First-principles data

CsZnFe₂Cl₈ (C2/m); r2SCAN+U+rVV10; ⟨q_Bader⟩(Cs): 0.90 e; ⟨q_Bader⟩(Zn): 1.24 e; ⟨q_Bader⟩(Fe): 1.49 e; ⟨q_Bader⟩(Cl): -0.64 e
CdGe5Br12 (C2/m); r2SCAN+rVV10; ⟨q_Bader⟩(Cd): 1.08 e; ⟨q_Bader⟩(Ge): 0.99 e; ⟨q_Bader⟩(Br): -0.50 e
CsSnSbS₃ (P2₁/m); r2SCAN+rVV10; ⟨q_Bader⟩(Cs): 0.80 e; ⟨q_Bader⟩(Sn): 1.06 e; ⟨q_Bader⟩(Sb): 1.16 e; ⟨q_Bader⟩(S): -1.01 e
Ti₃RhIr₂ (Cmmm); DFT-r2SCAN; ⟨q_Bader⟩(Ti): 1.51 e; ⟨q_Bader⟩(Rh): -1.27 e; ⟨q_Bader⟩(Ir): -1.63 e
Sc₂V₄Ga₃C₃ (C2/c); DFT-r2SCAN; ⟨q_Bader⟩(Sc): 1.60 e; ⟨q_Bader⟩(V): 1.22 e; ⟨q_Bader⟩(Ga): -0.84 e; ⟨q_Bader⟩(C): -1.85 e
Sc₃ZrSn₂ (P-4m2); DFT-r2SCAN; ⟨q_Bader⟩(Sc): 1.33 e; ⟨q_Bader⟩(Zr): 0.15 e; ⟨q_Bader⟩(Sn): -2.07 e
AcHCl2 (P21/m); DFT-r2SCAN; ⟨q_Bader⟩(Ac): 2.20 e; ⟨q_Bader⟩(H): -0.67 e; ⟨q_Bader⟩(Cl): -0.77 e
Cs3As2Br6Cl3 (P-3m1); r2SCAN+rVV10; ⟨q_Bader⟩(Cs): 0.86 e; ⟨q_Bader⟩(As): 1.14 e; ⟨q_Bader⟩(Br): -0.48 e; ⟨q_Bader⟩(Cl): -0.65 e
ordered BaGe₀.₅Si₀.₅ (Amm2); DFT-r2SCAN; ⟨q_Bader⟩(Ba): 1.13 e; ⟨q_Bader⟩(Ge): -1.18 e; ⟨q_Bader⟩(Si): -1.07 e
BaZnMnSe3 (Cmcm); r2SCAN+rVV10; ⟨q_Bader⟩(Ba): 1.45 e; ⟨q_Bader⟩(Zn): 0.76 e; ⟨q_Bader⟩(Mn): 1.20 e; ⟨q_Bader⟩(Se): -1.14 e
TiTaSi₂As₂ (P4mm); DFT-r2SCAN; ⟨q_Bader⟩(Ti): 1.39 e; ⟨q_Bader⟩(Ta): 1.28 e; ⟨q_Bader⟩(Si): -0.49 e; ⟨q_Bader⟩(As): -0.85 e
LaMg2Au2Ge2 (R-3m); DFT-r2SCAN; ⟨q_Bader⟩(La): 1.53 e; ⟨q_Bader⟩(Mg): 1.58 e; ⟨q_Bader⟩(Au): -1.55 e; ⟨q_Bader⟩(Ge): -0.79 e